PBE0-D3(BJ)//ωB97X-D3(BJ) run on gas-phase dissociative ionization e⁻ + P(vinyl)3 → P(vinyl)2⁺ + C2H3 + 2 e⁻ (remark: not checked against measurements) finished: thermochemical threshold E_th(0 K) = 10.51 eV